First-principles data

Pd3Cu2Sn (Cmmm); r²SCAN; average interband ε₂ between 800 and 2500 nm 36
Cu2Au6Ga (P42/mnm); r²SCAN; average interband ε₂ between 800 and 2500 nm 39
YAgAuSi2 (I-4m2); r²SCAN; average interband ε₂ between 800 and 2500 nm 28
TiPt2Zn2Ga (Pmc21); r²SCAN; average interband ε₂ between 800 and 2500 nm 40
ZrTi4N (C2/c); r²SCAN; average interband ε₂ between 800 and 2500 nm 45
Sc5CoZn4 (P4/mmm); r²SCAN; average interband ε₂ between 800 and 2500 nm 14
IrAu4Zn5 (P4/mmm); r²SCAN; average interband ε₂ between 800 and 2500 nm 41
Mo5Pt3 (Cmmm); r²SCAN; average interband ε₂ between 800 and 2500 nm 72
Nb6CrGa2 (P-62m); r²SCAN; average interband ε₂ between 800 and 2500 nm 53
Y5AlSi5 (Cmcm); r²SCAN; average interband ε₂ between 800 and 2500 nm 22
MgMn2RuC (P4/mmm); r²SCAN; average interband ε₂ between 800 and 2500 nm 24
PrScGe (I4/mmm); r²SCAN; average interband ε₂ between 800 and 2500 nm 16
Hf8C2O (C2/m); r²SCAN; average interband ε₂ between 800 and 2500 nm 33
ZrRuB4 (Cmmm); r²SCAN; average interband ε₂ between 800 and 2500 nm 29
Y4AlSe2 (Cmcm); r2SCAN+rVV10; average interband ε₂ between 800 and 2500 nm 22
ScWRu2 (P4/mmm); r²SCAN; average interband ε₂ between 800 and 2500 nm 30